DFT results

[GGA-PBEsol] Pb3TiZr2O9 (Cmmm): V/N = 13.6 Å³ per atom
[AM05] tetragonal ordered Sn0.5Ge0.5Te (P4/mmm): V/N = 28.6 Å³ per atom